Calculated properties

Q: What does r2SCAN give for AuTa2S4 [Imm2, No. 44]?
A: The bulk modulus K is 74 GPa.

Task: estimate the r2SCAN result for ZrNbNi6 [Pmm2, No. 25].
Answer: bulk modulus K 207 GPa

Q: What does PBEsol give for chalcopyrite CdSiAs2 [I-42d, No. 122]?
A: The bulk modulus K is 67 GPa.

Q: What does r²SCAN+rVV10 give for Pd8RuSe15 [R3, No. 146]?
A: The bulk modulus K is 87 GPa.

Task: estimate the r²SCAN+U result for CoIn11Mo12O48 [Cm].
Answer: bulk modulus K 195 GPa

Task: estimate the r²SCAN+rVV10 result for PdThTe2 [P3m1, No. 156].
Answer: bulk modulus K 29 GPa

Task: estimate the r²SCAN+D4 result for AlGeSe [R-3m, No. 166].
Answer: bulk modulus K 35 GPa

Q: What does r2SCAN give for Sc3ZrO [Cm, No. 8]?
A: The bulk modulus K is 90 GPa.

Q: What does PBEsol give for HfGeTe [P4/nmm, No. 129]?
A: The bulk modulus K is 104 GPa.

Q: What does r2SCAN give for Ti5C3Se2 [R-3m, No. 166]?
A: The bulk modulus K is 186 GPa.

Task: estimate the r²SCAN+rVV10 result for RbBS3 [P21/c, No. 14].
Answer: bulk modulus K 22 GPa

Q: What does r2SCAN give for V4W3 [I4/mmm, No. 139]?
A: The bulk modulus K is 243 GPa.